## BaRh5As2 (Immm)
r2SCAN meta-GGA results
volume per atom: 17.4 Å3/atom

## delafossite LuAgO2
GW (G0W0@r2SCAN) results
calculated E_g: 3.94 eV

## MnP-type iron monophosphide (Pnma)
r2SCAN meta-GGA results
n(Fe 3d) per atom summed over filled states: 7.0
iron 3d band centre (filled states only, Fermi level at zero): -2.27 eV
n(P 3p) per atom summed over filled states: 3.5
phosphorus 3p band centre (filled states only, Fermi level at zero): -5.05 eV

## Tl3Ce2PrS6 (C2/m)
r2SCAN+rVV10 results
hole eff. mass (a direction): 36 m0
effective mass of holes in the b direction: 37 m0

## CsTlBr2 (R-3m)
r2SCAN+rVV10 results
splitting of the top two valence bands: 0.77 eV

## NHS2O4F2 (P2_1)
r2SCAN+rVV10 results
volume per atom: 12.6 Å3/atom

## Ra2FePuO6 (Fm-3m)
r2SCAN+U shifted to the HSE06 gap results
static index of refraction (electronic only): 2.19
high-frequency dielectric constant ε_∞: 4.82
refractive index at 589 nm: 2.27
Abbe coefficient: 18
optical absorption edge at 1 μm⁻¹ (direct transitions only): 2.86 eV
calculated excess of the optical onset over the energy gap: 0.16 eV

## LaFeNiP2 (I-4m2)
r2SCAN meta-GGA results
maximum local spin magnetic moment μ_spin within a sphere: 2.27 μ_B

## ZnHfO3 (R-3c)
r2SCAN meta-GGA results
valence-band hole effective mass within the ab plane: 1.0 m0
m*_h,∥c: 4.3 m0

## SnRuSe (P2_1/c)
r2SCAN meta-GGA results
imaginary dielectric function ε_2 (interband only) at 3 eV: 17
imaginary dielectric function ε_2 (interband only) at 5 eV: 10

## Cu2ScS3 (Cmmm)
r2SCAN meta-GGA results
calculated E_g: 0.00 eV

## Cr2Se3 (C2/m)
r2SCAN meta-GGA results
J_s: 0.70 T
spin polarization ratio at the Fermi level: 100 %